First-principles data

| crystal | case | method | remark | d(N–O) in the adsorbate [Å] |
|---|---|---|---|---|
| NiCp(NO) adsorbed on Al/Ni-terminated NiAl(110) precovered with 22.4 Ni per nm² | 0.94 nm² cell | rev-vdW-DF2 | the surface itself rearranges; the layer rearranges into a higher form than its reference, and a lower one may exist; an adsorbed state may be short-lived | 1.20 |